Calculated properties

rev-vdW-DF2 gives an adatom of sulfur on the CoSi₂(110) surface terminated by a mixed cobalt–silicon layer (most favorable site, 1.2 S atoms nm⁻²) (remark: this method missed its lab check on pure metals) a binding energy of S on the surface with respect to gaseous H₂S − H₂ (negative when exothermic) of -1.34 eV.
rev-vdW-DF2 gives atomic F on the N-terminated ε-TaN(10-11) surface (most favorable site, 1.2 F atoms nm⁻²) (remark: this method missed its lab check on pure metals) an adsorption energy of F referenced to gaseous HF minus ½ H₂, negative if exothermic of -2.42 eV.
RPBE-D3(0) on r²SCAN+rVV10 geometries predicts that one He atom on free-standing graphene with a divacancy rebuilt as three pentagons and three heptagons (remark: r2SCAN+rVV10 missed its lab check on the few such cases measured) has an E(physisorbed system) − E(clean surface) − E(free adsorbate) of -0.026 eV.
RPBE//r²SCAN+rVV10 predicts that the reaction InCH3(g) → InCH3* (adsorption of a growth species) on InN(0001)-(2×2)-In_ad, clean surface (1.30 nm² simulation cell) (remark: not checked against measurements; its electronic state is in doubt) has a ΔE_ads (negative when energetically favorable) of -1.89 eV.
RPBE//r²SCAN+rVV10 predicts that the reaction GaCl(g) → GaCl* (adsorption of a growth species) on clean GaAs(111)A-(2×2) surface (1.66 nm² simulation cell) (remark: not checked against measurements) has a ΔE_ads (negative when energetically favorable) of 1.20 eV.
HSE06-D3(BJ) on r²SCAN+rVV10 geometries predicts that single O₂ molecule + free-standing graphene with an N-substituted divacancy (4 rim atoms replaced by N) (remark: r2SCAN+rVV10 missed its lab check on the few such cases measured; the molecule can also react with the sheet) has an E(physisorbed system) − E(clean surface) − E(free adsorbate) of -0.110 eV.
RPBE on rescaled rev-vdW-DF2 geometries gives an adatom of oxygen on the (100)-oriented rhodium surface (most favorable site, 1.7 O atoms nm⁻²) (remark: the same calculation in rev-vdW-DF2 missed its lab check on pure metals) a binding energy of O on the surface with respect to gaseous H₂O − H₂ (negative when exothermic) of 0.65 eV.
BEEF-vdW on rescaled rev-vdW-DF2 geometries predicts that atomic N on the Al-terminated γ-TiAl(110) surface (indices of the four-atom cell, 1.5 N atoms/nm², most stable site) (remark: the same calculation in rev-vdW-DF2 missed its lab check on pure metals) has an adsorption energy of N relative to gas-phase NH₃ − 3/2 H₂ (negative = exothermic) of -1.03 eV.
r²SCAN+rVV10 gives one CO molecule on free-standing trigonal-prismatic (1H) monolayer MoS₂ with a single-ring pore of three Mo and three S columns (remark: r2SCAN+rVV10 missed its lab check on the few such cases measured; the empty sheet may be in a higher spin state; the molecule can also react with the sheet) an E(physisorbed system) − E(clean surface) − E(free adsorbate) of -0.130 eV.
r²SCAN+rVV10 on rescaled rev-vdW-DF2 geometries gives atomic N on the Si/Ti-terminated TiSi(210) surface (axes b < c < a, 1.0 N atoms/nm², most stable site) (remark: the same calculation in rev-vdW-DF2 missed its lab check on pure metals) an adsorption energy of N relative to gas-phase NH₃ − 3/2 H₂ (negative = exothermic) of -0.29 eV.
r²SCAN+rVV10 predicts that the reaction GaCl(g) → GaCl* (adsorption of a growth species) on pristine (110) facet of GaP (computational cell spanning 1.25 nm^2) (remark: not checked against measurements) has a ΔE_ads, negative for binding of -1.56 eV.
RPBE-D3(0) on r²SCAN+rVV10 geometries predicts that one Kr atom on free-standing monolayer h-BN with a 16-atom hole (four rings, fused as in pyrene) whose 10 rim atoms each carry one H (relaxed defect asymmetric between its two sides, one designated the upper) (remark: r2SCAN+rVV10 missed its lab check on the few such cases measured) has an adsorption energy (in its physisorption well on the way in from above, negative if bound) of -0.150 eV.
BEEF-vdW on rescaled rev-vdW-DF2 geometries gives atomic O on the Si-terminated ZrSi2(021) surface (axes c < a < b, 1.6 O atoms/nm², most stable site) (remark: the same calculation in rev-vdW-DF2 missed its lab check on pure metals) a binding energy of O on the surface with respect to gaseous H₂O − H₂ (negative when exothermic) of -1.39 eV.
RPBE on rescaled rev-vdW-DF2 geometries gives atomic F on the Ni/Si-terminated NiSi(010) surface (axes b < a < c, 1.7 F atoms/nm², most stable site) (remark: the same calculation in rev-vdW-DF2 missed its lab check on pure metals) an adsorption energy of F referenced to gaseous HF minus ½ H₂, negative if exothermic of -1.38 eV.
rev-vdW-DF2 gives atomic B on the TiN(100) surface (most favorable site, 1.4 B atoms nm⁻²) (remark: this method missed its lab check on pure metals) an adsorption energy of B relative to gas-phase BH₃ − 3/2 H₂ (negative = exothermic) of 0.64 eV.
r²SCAN+rVV10 predicts that the reaction InCl(g) → InCl* (adsorption of a growth species) on clean InAs(110) (1.57 nm² cell) (remark: not checked against measurements) has a ΔE_ads (negative when energetically favorable) of -1.58 eV.
RPBE//r²SCAN+rVV10 gives the reaction InCH3(g) → InCH3* (adsorption of a growth species) on clean Ge(001)-2×1 (2.56 nm² cell) (remark: not checked against measurements) a ΔE_ads (negative when energetically favorable) of -1.11 eV.
rev-vdW-DF2//r²SCAN+rVV10 gives the reaction GaCH3(g) → GaCH3* (adsorption of a growth species) on clean AlAs(001)-c(4×4)β (1.28 nm² cell) (remark: not checked against measurements; a bond of the slab itself opens) a ΔE_ads, negative for binding of -1.74 eV.
r²SCAN+rVV10 on rescaled rev-vdW-DF2 geometries predicts that B/PtSi(011) (Si-terminated surface) (axes b < a < c, 1.3 B atoms/nm², most stable site) (remark: the same calculation in rev-vdW-DF2 missed its lab check on pure metals; metastable, as a structure with a displaced host atom lies lower) has an adsorption energy of B relative to gas-phase BH₃ − 3/2 H₂ (negative = exothermic) of 0.34 eV.
BEEF-vdW on rescaled rev-vdW-DF2 geometries gives an adatom of carbon on the (100)-oriented tungsten surface (most favorable site, 1.2 C atoms nm⁻²) (remark: the same calculation in rev-vdW-DF2 missed its lab check on pure metals) an energy change for decomposition of gaseous CH₄ into adsorbed C and 2 H₂(g) (negative if energy is released) of -0.18 eV.
BEEF-vdW on rescaled rev-vdW-DF2 geometries gives atomic F on the stepped Ir(211) surface (1.4 F atoms/nm², most stable site) (remark: the same calculation in rev-vdW-DF2 missed its lab check on pure metals) an adsorption energy of F referenced to gaseous HF minus ½ H₂, negative if exothermic of -0.36 eV.
BEEF-vdW on rescaled rev-vdW-DF2 geometries gives an adatom of sulfur on the (110)-oriented niobium surface (most favorable site, 1.6 S atoms nm⁻²) (remark: the same calculation in rev-vdW-DF2 missed its lab check on pure metals) a binding energy of S on the surface with respect to gaseous H₂S − H₂ (negative when exothermic) of -3.21 eV.